First-principles data

[PBEsol ΔSCF on r²SCAN geometries] alpha-quartz SiO2, H interstitial defect adjacent to C substituting for Si (H_i–C_Si), charge -1, atom: C with 1 H at 1.09 Å and 3 O at 1.40 to 1.41 Å, part of the defect (remark: such values missed their lab check): C 1s core-level binding energy shift relative to substitutional C on the Si site in charge state 0 = -3.81 eV